First-principles data

KRhP in P4/nmm, compare: mixture by DFT-PBEsol -> DFT energy gap at the PBEsol level 0.00 eV
LaNiIn in P-62m, no. 189, compare: structure by DFT-PBEsol -> DFT energy gap at the PBEsol level 0.00 eV
WAl12 in Im-3, no. 204, compare: mixture by DFT-PBEsol -> DFT energy gap at the PBEsol level 0.00 eV
Mo3Ge4Si2 in Pnma, no. 62, compare: mixture by DFT-PBEsol -> DFT energy gap at the PBEsol level 0.00 eV
Zr2RePd in Fm-3m, no. 225, compare: structure by DFT-PBEsol -> DFT energy gap at the PBEsol level 0.00 eV